compound & symmetry & system & theory & E$_f$ [eV per atom] \\
\hline
SrRhPdH₃ & I4mm & - & PBEsol & -0.38 \\
BaHgO2 & R-3m & - & HSE06 & -1.66 \\
H$_2$NY$_2$ & P$\bar{3}$m1 & - & optB86b-vdW & -1.24 \\
AlB$_{10}$Mg$_2$Ti$_2$ & P6/mmm & - & r2SCAN & -0.55 \\
CdGe2S4 & I-4 & - & r2SCAN+rVV10 & -0.33 \\
Cl$_4$O$_2$RbRe & P1 & non-spin-polarized & r2SCAN+rVV10 & -1.45 \\
Bi$_2$La$_3$Sb$_3$Zr & P6$_3$/mcm & - & r2SCAN+rVV10 & -1.18 \\
Al$_{20}$N$_{21}$Ti$_{36}$ & P3m1 & - & r2SCAN & -1.31 \\
O$_{12}$P$_3$RbTi$_2$ & R$\bar{3}$c & - & r2SCAN+rVV10 & -2.83 \\
CsMoO$_7$Re & R3 & - & r2SCAN & -1.96 \\
AlLiS$_4$Si & C2 & - & r2SCANh & -1.16 \\
MgCo2B2 & Cmmm & - & r2SCAN & -0.18 \\